First-principles data

| formula | space group | system | method | ionisation energy [eV] |
|---|---|---|---|---|
| monoclinic ordered Sr0.75Ca0.25HfO3(010) surface | Pm | - | r²SCAN | 4.60 |
| Ca2MnF6 | P-3m1 | (0001) surface | r2SCAN+U | 6.55 |
| triclinic As1 Bi1 Mn1 O5(100) surface | P-1 | - | r2SCAN+U | 4.83 |
| triclinic Ca3 Ga3 N5(10-1) surface | P-1 | - | LDA | 3.82 |
| trigonal Bi2 S5 Sn2(0001) surface | P-3m1 | - | r2SCAN+rVV10 | 5.83 |
| monoclinic Ga1 Ge2 Li5 O8(10-1) surface | P21 | - | r²SCAN | 5.94 |
| triclinic Ag8 Al1 Bi7 Cl40 K8(112) surface | P-1 | - | r²SCAN | 6.26 |
| rhombohedral Al1 Lu3 O6(21-34) surface | R-3 | - | r²SCAN | 4.79 |
| CuAu-ordered In0.5Al0.5As(112) surface | P-4m2 | - | r²SCAN | 5.39 |
| hexagonal gadolinium scandate(11-20) surface | P63cm | - | r²SCAN | 5.84 |
| tetragonal gadolinium cuprate(103) surface | I4/mmm | - | r²SCAN | 5.36 |
| K4Nb2O7 | C2/m | (20-1) surface | r²SCAN | 5.09 |